(111)-oriented bixbyite In2O3 fluorinated to 3.4 bridging F per nm² and then covered with 2.3 adsorbed HF per nm², 1.78 nm² cell | r2SCAN+rVV10 (remark: a rebuilt layer, which a real surface needn't reach; from a provisional projection) | average O-In back-bond ICOHP before surface modification (bonds that stay intact, surface O that receives 1 added H) -4.17 eV | mean ICOHP per intact O–In back bond in the modified surface, surface O carrying 1 added H -3.57 eV
wurtzite AlN with In on 16.7% of the cation sites and Y on 16.7% of the cation sites, stress-free, one quasi-random Al32In8Y8N48 cell | r2SCAN+rVV10 | ECN of Al 4.0 | mean bond length at Al sites 1.915 Å | ECN of In 4.0 | mean bond length at In sites 2.142 Å | ECN of Y 4.0 | mean bond length at Y sites 2.216 Å
amorphous SiO2 with 4.1 Si-CH3 per nm², etch step (*O)2Si(CH3)2 + HF(g) → (*O)2SiF(CH3) + CH4(g) (HF replacing CH3), at the Si that starts bonded to O at 1.64, O at 1.65, C at 1.84 and C at 1.85 Å, whose 1.84 Å bond breaks, 1.45 nm² cell | HSE06-D3(BJ)//r2SCAN+rVV10 with a ωB97M-V cluster correction (remark: r2SCAN+rVV10 missed its lab check on barriers; may include the release of crowding strain; one patch of a glass that a learned potential made; one site of one small amorphous model) | activation barrier relative to the adsorbed reactants 1.93 eV | barrier height relative to the separated reactants 1.56 eV | Ea,rev (from adsorbed products) 3.90 eV
Ni_3 cluster on hydroxylated α-Al2O3(0001) with 15.3 bridging OH groups per nm², lowest flat-lying form | r2SCAN+rVV10 (remark: the flat form isn't level) | shortest Ni-Ni distance in the cluster 2.22 Å | minimum distance to surface O atoms 1.97 Å | net Bader charge of the cluster 0.01 e | Σm_Hirshfeld over the cluster atoms (spin only) 4.0 μB | adhesion energy relative to the free cluster frozen in its supported geometry (positive = bound) 2.40 eV
aqueous-phase Si–H scission by OH⁻ in the SiH2(SiH3)-H cluster model of Si, 3 further explicit waters, etchant at 1 mol/L, an alternative to the lowest path found, associative path | ωB97M-V/C-PCM//B3LYP-D4 (remark: this method missed its lab check) | activation free energy at 25 °C (largest rise from the reactants or any earlier minimum) 76.2 kJ/mol
single H atom adsorbed on a suspended 2H-WSe2 monolayer | r2SCAN+rVV10 | stable charge state at midgap Fermi level 0.00 e
α-MoTe2, interstitial B atom (B_i) | HSE06 hybrid DFT (remark: a lower state may be missing; a charge may not be stable; this method missed its lab check) | (+/0) defect level above the top of the valence band 0.55 eV | (+/0) defect level below the bottom of the conduction band 0.66 eV | (0/-) defect level above the top of the valence band 0.74 eV | (0/-) defect level below the bottom of the conduction band 0.47 eV
pristine TiN(100), reaction Ru(dmbd)(CO)3 → Ru(dmbd)(CO)2* + CO* (Ru(dmbd)(CO)3 = tricarbonyl(2,3-dimethylbutadiene)ruthenium) at a full inhibitor layer of pyridine (bound by pyridine → C5H4N* + ½ H2; 4.5 per nm²), less one molecule per cell,, 1.78 nm² cell | r2SCAN+rVV10 | TS bond length of the reacting Ru–C pair 3.23 Å | TS bond length of the reacting C–Ti pair 4.68 Å
electron-impact dissociative attachment of OsO2F gas forming OsO2 and F⁻ | ωB97M-V//ωB97X-D3(BJ) (remark: not checked against measurements) | 0 K thermochemical threshold energy 1.68 eV
BH3 adsorbed on Mo(110) precovered with 23.2 B per nm², 1.12 nm² cell | rev-vdW-DF2 | minimum B-B bond length between adsorbate and surface 1.77 Å | d_min(H–B), adsorbate H to surface B 1.30 Å | d_max(B-H) within the adsorbate 1.40 Å
H-terminated Ge(110) (one H per surface Ge atom), etch step (*Ge)(*GeH)2GeCl + HCl(g) → (*Ge)(*GeH)GeCl2 + *GeH2 (HCl breaking the Ge-Ge chain bond), 1.36 nm² cell | r2SCAN+rVV10 | change in outward dipole moment per cell after the reaction step and removal of any gaseous product, relative to the surface before the step -0.15 e Å
aqueous-phase redox equilibrium [NiCl2(H2O)4]⁺ + e⁻ ⇌ [NiCl2(H2O)4]⁰ | ωB97M-V/SMD//B3LYP-D4 with no outer waters and a literature proton hydration energy (remark: this method missed its lab check; the method's mean absolute error on like measurements is 0.49 V; spin-contaminated) | standard potential E° vs. SHE 2.33 V
zinc blende InP, substitutional Sb impurity at the In site (SbIn), charge +2, no free-carrier scattering, 1e20 defects/cm³, 300 K, relaxation-time approximation | PBEsol (partly with r2SCAN force constants) + T-matrix and Boltzmann transport (remark: the same calculation in r2SCAN missed its lab check on dopants that give free carriers; the defect's scattering is probably a little low) | 50% accumulation frequency of the lattice thermal conductivity 1.3 THz | phonon MFP Λ at κ_cum/κL = 50% 580 nm
ZrO2(-111) (monoclinic, hydroxylated, bridging OH at 4.5 nm⁻²), F atom (bonded to Zr of the surface; F-surface Zr 2.20 Å) of reacted NF3 (split into NO (with O from the slab, with no bond to the surface) and 3 × F (on Zr)), coverage 0.75 per nm² | PBEsol ΔSCF on r2SCAN+rVV10 geometries (remark: its lab check passed, but had no case like this; other products may be lower; less sure, as electrons probably drifted into a level that the hole pulls down) | EB(F 1s) (adsorbate-free surface E_vac = 0, calibrated to one experimental line) 688.82 eV
amorphous InGaZnO4 quenched at 3 K/ps, O atom (bonded to 1 In and 2 Ga; 3.21 Å from the defect) at interstitial H (charge -1; as H on metal; nearest metals In at 1.9 Å, Zn at 1.9 Å, Zn at 2.5 Å, In at 3.2 Å and In at 3.3 Å) | r2SCAN meta-GGA (remark: not checked against measurements; a learned potential made the glass; usually not the lowest form at this charge; includes a lasting rearrangement of the glass; without the cell's charged background, about 0.2 eV higher per unit of positive charge; with the core hole its sign may differ) | initial-state chemical shift of the O 1s binding energy from its mean in the defect-free film -0.56 eV | initial-state O 1s core-level binding energy shift relative to the same atom in the defect-free structure 0.01 eV
diamond cubic Si, interstitial As atom (As_i) | r2SCAN meta-GGA | closest arsenic–silicon distance, charge state +1 2.34 Å | closest arsenic–silicon distance, charge state 0 2.28 Å | closest arsenic–silicon distance, charge state -1 2.22 Å
elementary step CH3C(CH2)CH3* → CH3C(CH)CH3* + H* on β-Mo2N(001) (Mo/N termination) | optB88-vdW//rev-vdW-DF2 (remark: the same calculation in rev-vdW-DF2 missed its lab check) | activation energy from the adsorbed reactant 0.63 eV | ETS − E(gas-phase reactant) -0.81 eV
gas-phase addition Ta((CH3)3CN)(N(CH3)2)3 + SiH4 → TaH(SiH3NC(CH3)3)(N(CH3)2)3 | PW6B95-D3(BJ)//ωB97X-D3(BJ) (remark: not checked against measurements) | enthalpy change of the reaction at 298 K -23.4 kJ/mol
ferroelectric LiTaO3 (R3c), interstitial N, in the growth that favours it most, with chemical potentials relative to the elements of -1.03 eV for N | r2SCAN with HSE06 band edges (remark: a lower state may be missing; not checked against measurements) | defect formation energy at the valence band maximum (q = -3) 17.03 eV | formation energy (EF = Eg/2) 5.45 eV
dissociation step *RuO(OH) → *RuO + *OH on the (10-11) facet of Ru | harmonic transition-state theory on RPBE//rev-vdW-DF2 | log10 of the forward rate coefficient in s⁻¹ at 200 °C 6.2 | log10 of the forward rate coefficient in s⁻¹ at 300 °C 7.5 | log10 of the forward rate coefficient in s⁻¹ at 400 °C 8.3 | log10 of the reverse rate constant in s⁻¹ at 300 °C, per site at unit coverages 9.1
Cu3Sn (P63/mmc) | r2SCAN meta-GGA (remark: not checked against measurements) | electron-phonon coupling constant λ 0.311 | λtr (∥ a) 0.361 | transport EPC constant λtr (c axis) 0.303 | logarithmic mean phonon energy, ω_log 11.2 meV
adsorbate-free GaN(10-10), reaction Mg (adatom) + Ga (top layer) → Mg (top layer) + Ga (adatom) (an adatom's exchange into the top layer), 1.32 nm² cell | rev-vdW-DF2//r2SCAN+rVV10 (remark: not checked against measurements) | activation energy 0.69 eV | reverse barrier 1.68 eV
HI* dissociation to H* and I* on Ru/Si-terminated RuSi(110) (CsCl structure) | RPBE//rev-vdW-DF2 (remark: the saddle is mainly another motion than the bond's breaking) | activation energy from the adsorbed reactant 0.06 eV | ETS − E(gas-phase reactant) 0.04 eV
the aqueous cleavage of the Ge-Si bond of GeH(GeH3)(SiH3)-SiH3 (a cluster model of SiGe) by water, 3 further explicit waters, in pure water, direct path with no adduct | ωB97M-V/C-PCM//B3LYP-D4 (remark: this method missed its lab check; in ωB97M-V/SMD it lies below a neighboring minimum, so is no barrier from that side) | Gibbs free energy change from the isolated reactants to the second transition state (involving 2 H transfers) at 25 °C 204.0 kJ/mol